Computed values

When the dissociation of adsorbed HCOOH into adsorbed HCOO and H on CH₂CHCH₂-precovered Mo(321) (2.7 CH₂CHCH₂ per nm²) (lateral cell area: 1.11 nm²) is calculated with harmonic transition-state theory on RPBE//rev-vdW-DF2 (remark: any barrier to entering the layer is left out), the log10 of the reactive sticking coefficient at 300 °C, neglecting site blocking by the layer is -2.4.
When the elementary step RuOF₄* → RuOF₃* + F* on B-covered Ru(0001) with 23.6 preadsorbed B atoms per nm² (lateral cell area: 1.02 nm²) is calculated with harmonic transition-state theory on rev-vdW-DF2 (remark: this method missed its lab check on clean surfaces' barriers; the layer has a lower arrangement that the search missed; the search may have missed a lower arrangement of the layer; may be too fast, as any rise to the separated fragments isn't counted), the log10 of the fraction of gas-phase collisions with the surface that lead to reaction at 300 °C is 0.0.
We ran harmonic transition-state theory on RPBE//rev-vdW-DF2 on the elementary step (CH₃)₃CNH₂(ad) → CH₃C(CH₂)(CH₃)NH₂(ad) + H(ad) on acac-modified Ir(111) (ligand density 3.1 nm⁻²) (1.61 nm² cell, acac: acetylacetonate) (remark: the layer has a lower arrangement that the search missed; the layer rearranges into a higher form than its reference, and a lower one may exist; the search may have missed a lower arrangement of the layer; any barrier to entering the layer is left out; may be too fast, as any rise to the separated fragments isn't counted) and found that its log10 of the reactive sticking coefficient at 300 °C, neglecting site blocking by the layer is -31.3.
We ran harmonic transition-state theory on RPBE//rev-vdW-DF2 on the elementary step CH₃CH(CH₃)OH(ad) → CH₃CH(CH₂)OH(ad) + H(ad) on acac-modified Rh(111) (ligand density 1.9 nm⁻²) (1.57 nm² cell, acac: acetylacetonate) (remark: any barrier to entering the layer is left out; may be too fast, as any rise to the separated fragments isn't counted) and found that its log10 of the reactive sticking coefficient at 300 °C, neglecting site blocking by the layer is -14.9.